Computed values

When tetragonal Al2 Cr3 Mn1 (space group P4mm, tetragonal) is calculated with r2SCAN, the mean Cr Bader volume is 14.2 Å³, the mean Mn Bader volume is 14.8 Å³ and the mean Al Bader volume is 12.3 Å³.

We ran r2SCAN+U on PbNiPdO4 (space group Imma) and found that its mean Pb Bader volume is 21.8 Å³, its mean Ni Bader volume is 9.9 Å³, its mean Pd Bader volume is 11.6 Å³ and its mean O Bader volume is 11.9 Å³.

We ran r2SCAN on monoclinic Ba1 La2 O14 Te5 (space group C2/c, monoclinic) and found that its mean Ba Bader volume is 23.8 Å³, its mean La Bader volume is 18.2 Å³, its mean Te Bader volume is 19.6 Å³ and its mean O Bader volume is 14.9 Å³.

We ran r2SCAN on tetragonal Au4 Mn1 Pd4 (space group I4/mmm, tetragonal) and found that its mean Mn Bader volume is 10.7 Å³, its mean Pd Bader volume is 15.6 Å³ and its mean Au Bader volume is 17.7 Å³.

When Ag2NbV2S6 (space group P-1) is calculated with r2SCAN, the mean Ag Bader volume is 21.9 Å³, the mean Nb Bader volume is 12.0 Å³, the mean V Bader volume is 9.6 Å³ and the mean S Bader volume is 23.8 Å³.

When triclinic C₂₄H₁₆CuF₆O₄ (space group P1̄, triclinic) is calculated with r2SCAN+rVV10, the mean Cu Bader volume is 11.0 Å³, the mean H Bader volume is 6.7 Å³, the mean C Bader volume is 8.9 Å³, the mean O Bader volume is 14.2 Å³ and the mean F Bader volume is 15.5 Å³.

When orthorhombic Pd2 Pt3 V3 (space group Immm, orthorhombic) is calculated with r2SCAN, the mean V Bader volume is 9.8 Å³, the mean Pd Bader volume is 15.5 Å³ and the mean Pt Bader volume is 18.8 Å³.

When Li2BaAl2Ge2 (space group R-3m) is calculated with r2SCAN, the mean Li Bader volume is 3.6 Å³, the mean Ba Bader volume is 28.6 Å³, the mean Al Bader volume is 16.8 Å³ and the mean Ge Bader volume is 38.2 Å³.